formula & symmetry & system & method & remark & result & experiment \\
\hline
RbLaAu$_2$Br$_6$ & R3 & - & GW (G0W0 from HSE06) & - & calculated lowest direct bandgap 1.687 eV & - \\
GeS$_2$ & I$\bar{4}$2d & ε$_{biax}$ = +1.5% in the (001) plane & HISS & - & calculated lowest direct bandgap 4.618 eV; strain energy 0.703 meV atom⁻¹; mean in-plane stress σ$_∥$ (positive = tensile) 0.309 GPa & - \\
Cs$_2$O$_8$IBr & I$\bar{4}$m2 & ε$_{biax}$ = +1.5% in the (001) plane & HSE06 & - & calculated lowest direct bandgap 4.645 eV & - \\
titanite-type CaGe2O5 & C2/c & - & HSE06 & - & calculated lowest direct bandgap 4.673 eV & - \\
Sn$_2$Sb$_2$Te$_5$ & P$\bar{3}$m1 & - & rVV10 & - & calculated lowest direct bandgap 0.163 eV & - \\
delafossite AgAlO$_2$ & R$\bar{3}$m & at 6 GPa & LDA & - & calculated lowest direct bandgap 2.684 eV & - \\
Cd$_2$Sn$_2$S$_3$Se & R3m & with the lattice vectors of Pb$_2$Sn$_2$S$_3$Se & GW (G0W0 from r2SCAN) & - & calculated lowest direct bandgap 0.848 eV & - \\
RbGaH$_4$ & F$\bar{4}$3m & with the lattice vectors of CsGaH$_4$ & HISS & - & calculated lowest direct bandgap 6.672 eV & - \\
Ge$_3$As$_4$ & P$\bar{4}$3m & - & WC & doubtful: the gap is so narrow that the bands may be crossed or inverted & calculated lowest direct bandgap 0.273 eV & - \\
β-ZnMoO$_4$ & - & ε$_{biax}$ = -4.5% in the (100) plane & HSE06 & - & calculated lowest direct bandgap 3.893 eV; strain energy 35.20 meV atom⁻¹; mean in-plane stress σ$_∥$ (positive = tensile) -11.90 GPa & unstrained ZnMoO4 (wolframite, P2/c): band gap = 3.22 eV \\
CsLiSeO4 & F-43m & - & r2SCAN+D4 & - & calculated lowest direct bandgap 4.968 eV & - \\
SnPb₃STeSe₂ & Pmm2 & -1% uniaxial strain along [100] & PBEsol & doubtful: the gap is so narrow that the bands may be crossed or inverted & calculated lowest direct bandgap 0.121 eV & - \\
Cs2SiS3 & C2/m & -0.75% uniaxial strain along [010] & HSE06 & - & calculated lowest direct bandgap 4.071 eV & - \\
half-Heusler NbIrSn & - & - & PBEsol & - & calculated lowest direct bandgap 1.044 eV & - \\
rhombohedral AuCa$_2$N & R$\bar{3}$m, No. 166 & - & r2SCAN0 & - & calculated lowest direct bandgap 2.305 eV & - \\
GaN & R3m & under biaxial strain of +1.6% in the (0001) plane, other dimensions fixed & HSE06 & - & calculated lowest direct bandgap 2.795 eV & unstrained GaN (P63mc): band gap = 3.4 eV (bulk) \\
Th3P4-type Zr$_3$N$_4$ & - & ε$_{biax}$ = +2% in the (001) plane & r²SCAN & - & calculated lowest direct bandgap 0.957 eV & unstrained Zr3N4 (cubic Th3P4 type, I-43d): band gap = 1.6 eV (direct; spectroscopy combined with theory, soft X-ray spectroscopy) \\
BaSrBiAsO$_6$ & R3 & - & M11-L & - & calculated lowest direct bandgap 3.295 eV & - \\
wurtzite ZnSe & P63mc & +1% uniaxial strain along [11-20] & PBEsol & - & calculated lowest direct bandgap 1.240 eV & unstrained ZnSe (wurtzite, P63mc): band gap = 2.8 eV (0 K, direct) \\
Li$_2$RaGeSe$_4$ & I$\bar{4}$2m & under biaxial strain of +1.6% in the (001) plane, other dimensions fixed & HSE06 & - & calculated lowest direct bandgap 2.445 eV; strain energy 3.633 meV atom⁻¹; mean in-plane stress σ$_∥$ (positive = tensile) 1.295 GPa & - \\
Ga$_2$Al$_2$N$_3$P & Cmm2 & - & HSE06 & - & calculated lowest direct bandgap 0.905 eV & - \\
Mg3ZnO4 & R-3m & - & HSE12 & - & calculated lowest direct bandgap 5.756 eV & - \\
zinc blende CdTe & - & uniaxial ε_[001] = +3%, ε$_⊥$ = 0 & TASK & - & calculated lowest direct bandgap 1.774 eV & unstrained CdTe (zincblende, F-43m): band gap = 1.49 eV (298 K, direct) \\
K2O & Pnma & - & WC & - & calculated lowest direct bandgap 2.306 eV & - \\